Computed values

r2SCAN+rVV10 run on polar o-HfO2 co-doped on the cation sublattice with Ba (3.12%) and Nb (6.25%), stress-free, one quasi-random Hf29Nb2BaO64 cell, uniform polarization reversal with oxygen crossing the cation planes, through Pbcm finished: volume per cation site at the transition state = 32.88 Å³, calculated band gap (at the transition state) = 3.5 eV
r2SCAN+rVV10 run on wurtzite AlN with 16.7% Mg and 16.7% Si on the cation sublattice, (0001) film at +1% biaxial strain, one quasi-random Al32Mg8Si8N48 cell, uniform polarization reversal through the layered hexagonal structure finished: volume per cation site at the transition state = 18.76 Å³, ratio of lattice constants c/a at the transition state = 1.389, calculated band gap (at the transition state) = 3.5 eV
r2SCAN+rVV10 run on polar Pca2₁ Hf0.75Zr0.25O2 containing Sc on 12.5% of cation sites together with compensating O-site vacancies on 3.12% of O sites, stress-free, one quasi-random Hf21Zr7Sc4O62 cell, uniform polarization reversal with oxygen crossing the cation planes, through Pbcm finished: volume per cation site at the transition state = 32.84 Å³, calculated band gap (at the transition state) = 3.6 eV
r2SCAN+rVV10 run on layered hexagonal (held flat) Zn0.67Mg0.33O with Al on 12.5% of the cation sites and compensating vacancies on 6.25% of the cation sites, stress-free, one quasi-random Zn23Mg16Al6O48 cell finished: cell volume normalized per cation site = 21.46 Å³, c/a ratio = 1.247